Computed values

Formula & Space group & Functional & Calculated E$_{gap}$ [eV] \\
\hline
double perovskite Sr$_{2}$ZnWO$_{6}$ & P2$_{1}$/c, No. 14 & r2SCAN & 3.4 \\
AgSe$_{6}$Br$_{2}$ & P$\bar{1}$, No. 2 & HSE06 & 0.9 \\